compound & symmetry & functional & remark & result \\
\hline
P-42$_1$m AgYTe$_2$ (100) deposited on P6$_3$/mmc MoSe$_2$ (0001) & - & r2SCAN+rVV10 with HSE06 band edges & - & valence-band offset (AgYTe$_2$ minus MoSe$_2$) -0.544 eV; conduction-band offset (AgYTe$_2$ minus MoSe$_2$) -0.508 eV \\
1L-SnSe$_2$/1L-ZrS$_2$ & - & r2SCAN+rVV10 with HSE06 band edges & this method failed a lab check: barrier for holes & valence-band offset (ZrS$_2$ minus SnSe$_2$) -0.456 eV \\
In0.8125Al0.1875As0.1875P0.8125/In0.875Ga0.125As0.8125P0.1875 on InP(001) & - & HSE06 + spin-orbit coupling & - & conduction-band offset (In$_{0.875}$Ga$_{0.125}$As$_{0.8125}$P$_{0.1875}$ minus In$_{0.8125}$Al$_{0.1875}$As$_{0.1875}$P$_{0.8125}$) -0.532 eV; valence-band offset (In$_{0.8125}$Al$_{0.1875}$As$_{0.1875}$P$_{0.8125}$ minus In$_{0.875}$Ga$_{0.125}$As$_{0.8125}$P$_{0.1875}$) -0.436 eV; computed energy gap of In$_{0.8125}$Al$_{0.1875}$As$_{0.1875}$P$_{0.8125}$ 1.52 eV; computed energy gap of In$_{0.875}$Ga$_{0.125}$As$_{0.8125}$P$_{0.1875}$ 0.551 eV \\
Ag (111)/Al-ended 211 MAX-structured V$_2$AlC (0001) & - & r2SCAN+rVV10 & - & W$_{sep}$ 2.48 J/m^2; W$_{adh}$ (upper limit 2 × metal surface energy) 2.48 J/m^2; equilibrium contact angle 3.27 degrees; metal–substrate distance 2.29 Å \\
P2$_1$/m MoTe$_2$ (001) covered by I4/mcm Mo$_5$Si$_3$ (110) & - & r2SCAN+rVV10 & - & W$_{sep}$ 1.29 J/m^2; shortest nearest-neighbor distance across the interface 2.62 Å; CPD -0.185 eV \\
Cc Cu$_2$SiS$_3$ (010) covered by Fm-3m Pd (111), coincidence cell 2 & - & r2SCAN+rVV10 & this method failed a lab check: work of separation & W$_{sep}$ 2.15 J/m^2 \\
Fm-3m Pd (110) covered by P4/mmm TaRu (101) & - & r2SCAN+rVV10 & - & W$_{sep}$ 4.80 J/m^2; shortest nearest-neighbor distance across the interface 2.41 Å; CPD -0.312 eV \\
1L-InSe/1L-MoSe$_2$ & - & r2SCAN+rVV10 & - & E$_b$ 14.1 meV Å⁻²; d$_{int}$ 3.52 Å; interlayer dipole step 0.0161 eV \\
LaAl$_{0.5}$Ga$_{0.5}$O$_3$/NaTaO$_3$ interface, pseudomorphic on NaTaO$_3$(001) & - & a dielectric-dependent hybrid + spin-orbit coupling & this method failed a lab check: barrier for electrons & conduction-band offset (NaTaO$_3$ minus LaAl$_{0.5}$Ga$_{0.5}$O$_3$) -1.54 eV \\
R3m MoS2(0001) on P21 Te2O5(001) & - & r2SCAN+rVV10 & - & W$_{sep}$ 0.238 J/m^2; shortest nearest-neighbor distance across the interface 3.13 Å; dipole potential step across the interface -0.0682 eV \\
R-3m TlSbTe$_2$ (0001) covered by Pm-3m AuZn (111) & - & r2SCAN+rVV10 & - & shortest nearest-neighbor distance across the interface 2.75 Å; dipole potential step across the interface 0.953 eV \\
P6/mmm NbB2(10-11) on Pm-3m CsPbBr3(100) & - & r2SCAN+rVV10 with HSE06 band edges & this method failed a lab check: a barrier's change between two metals on one substrate & Schottky barrier to the valence band 0.873 eV \\
F-43m ZnTe (100) covered by Im-3m V (100), coincidence cell 2 & - & r2SCAN+rVV10 & this method failed a lab check: work of separation & W$_{sep}$ 2.19 J/m^2 \\
I4/mcm Nb5Ge3(110) on F-43m AlSb(110) & - & r2SCAN+rVV10 with HSE06 band edges & this method failed a lab check: a barrier's change between two metals on one substrate & Schottky barrier to the conduction band 0.965 eV; Schottky barrier to the valence band 0.589 eV \\
Rh (111)/rock salt-structured KCl (001) & - & r2SCAN+rVV10 & - & metal–substrate distance 2.65 Å \\
TiAl contact to InAlAs$_2$ (001) & - & DFT (r2SCAN) & - & specific interfacial energy 0.343 J/m^2 \\
Fddd RuGa$_2$ (010) covered by Pnma Sr$_2$Ge (001) & - & r2SCAN+rVV10 & - & W$_{sep}$ 2.03 J/m^2; shortest nearest-neighbor distance across the interface 2.57 Å; dipole potential step across the interface -2.57 eV \\
β-Al1.25Ga0.75O3/β-Al0.25Ga1.75O3 on β-AlGaO3(010) & - & a dielectric-dependent hybrid + spin-orbit coupling & - & conduction-band offset (β-Al$_{0.25}$Ga$_{1.75}$O$_3$ minus β-Al$_{1.25}$Ga$_{0.75}$O$_3$) -1.10 eV; computed energy gap of β-Al$_{1.25}$Ga$_{0.75}$O$_3$ 6.67 eV; computed energy gap of β-Al$_{0.25}$Ga$_{1.75}$O$_3$ 5.47 eV \\
P6$_3$/mmc Mg (10-11)/P2$_1$/c La$_2$SiO$_5$ (10-1) & - & r2SCAN+rVV10 with HSE06 band edges & this method failed a lab check: a barrier's change between two metals on one substrate & Schottky barrier to the conduction band 1.48 eV; Schottky barrier to the valence band 4.76 eV \\
P6$_3$/mmc Zr (0001)/Pnma Sb$_2$S$_3$ (100) & - & r2SCAN+rVV10 with HSE06 band edges & this method failed a lab check: a barrier's change between two metals on one substrate & Schottky barrier to the conduction band 0.514 eV; Schottky barrier to the valence band 1.27 eV \\
Pnma Ni$_2$Si (101)/Cmcm DyCl$_3$ (010) & - & r2SCAN+rVV10 with HSE06 band edges & this method failed a lab check: a barrier's change between two metals on one substrate; 4f levels left out & Schottky barrier to the conduction band 0.453 eV; Schottky barrier to the valence band 4.33 eV \\
Pbam PbZrO$_3$ (100) deposited on P2$_1$/c SrBiO$_3$ (010) & - & r2SCAN+rVV10 with HSE06 band edges & - & valence-band offset (PbZrO$_3$ minus SrBiO$_3$) 0.414 eV; conduction-band offset (PbZrO$_3$ minus SrBiO$_3$) 2.86 eV \\
I4/mmm Ba4As2O(001) on P-3m1 La2O2S(0001) & - & r2SCAN+rVV10 with HSE06 band edges & - & valence-band offset (Ba$_4$As$_2$O minus La$_2$O$_2$S) 2.24 eV; conduction-band offset (Ba$_4$As$_2$O minus La$_2$O$_2$S) -0.713 eV \\
R-3 Ba$_2$BiSbO$_6$ (01-12) covered by P4/nmm LaOCl (001) & - & r2SCAN+rVV10 & - & shortest nearest-neighbor distance across the interface 3.21 Å \\
Im-3m Ta(111) on Cmm2 V2MoO8(010) & - & r2SCAN+rVV10 & - & shortest nearest-neighbor distance across the interface 2.00 Å; dipole potential step across the interface -2.78 eV \\
R-3m RbErS$_2$ (10-14) deposited on Pm-3m BaSnO$_3$ (110) & - & r2SCAN+rVV10 with HSE06 band edges & 4f levels left out & valence-band offset (RbErS$_2$ minus BaSnO$_3$) 2.29 eV; conduction-band offset (RbErS$_2$ minus BaSnO$_3$) 2.87 eV \\
Y$_4$Al$_2$O & I4/mmm & DFT (r2SCAN) & - & rigidity modulus 41 GPa; modulus of elasticity 104 GPa \\
P-3m1 Er$_2$O$_2$Se (0001) covered by F-43m ZnS (111)B, coincidence cell 2 & - & r2SCAN+rVV10 & - & W$_{sep}$ 1.09 J/m^2; shortest nearest-neighbor distance across the interface 1.86 Å; dipole potential step across the interface -0.233 eV \\
Cm B$_4$C (010) covered by Fm-3m Al (111), coincidence cell 2 & - & r2SCAN+rVV10 & this method failed a lab check: work of separation & W$_{sep}$ 3.34 J/m^2 \\
P3$_1$21 Se (10-10) deposited on F-43m CdSe (111)A & - & r2SCAN+rVV10 with HSE06 band edges & - & valence-band offset (Se minus CdSe) 0.534 eV; conduction-band offset (Se minus CdSe) 0.719 eV \\
P-3m1 MgBr$_2$ (0001) covered by Fm-3m CeO$_2$ (111) & - & r2SCAN+rVV10 & - & W$_{sep}$ 0.337 J/m^2; shortest nearest-neighbor distance across the interface 3.49 Å; dipole potential step across the interface 0.509 eV \\
Ia-3 Gd$_2$O$_3$ (110) covered by Fm-3m Al (100), coincidence cell 2 & - & r2SCAN+rVV10 & - & shortest nearest-neighbor distance across the interface 1.78 Å; dipole potential step across the interface 3.00 eV \\